Simulation summary

| Compound | Space group | Functional | Result |
|---|---|---|---|
| MoSbCl8 | No. 3 | r2SCAN+U+rVV10 | average volume per atom 26 Å³ per atom |
| Na5TlGa4 | No. 88 | r2SCAN | calculated bandgap energy 0.0 eV |
| Li3P7 (trilithium heptaphosphide) | No. 161 | HSE06 | calculated smallest valence-to-conduction band separation at the same k-point 2.52 eV |
| Cs2HBr | R-3m | r2SCAN | ΔE_f -1.1 eV/atom |
| PbZn3Ga2O8 | C2/m | r2SCAN | shear modulus of elasticity 69 GPa; Young's modulus 183 GPa |
| NbNi8Ga | No. 83 | LDA | total magnetic moment per atom 0.0 μB/atom |
| KEu2Mg4Ge4 | No. 71 | r2SCAN | density 4.59 g/cc; formation energy with respect to competing phases 39 meV atom⁻¹; cohesive energy per atom 2.98 eV/atom; DOS(E_F) 0.41 per eV per atom |
| BaSrMo2O6 | P4/mmm | r2SCAN | maximum local magnetic moment 0.74 Bohr magnetons; magnitude of the spin polarisation of the Fermi-level density of states 0.0 % |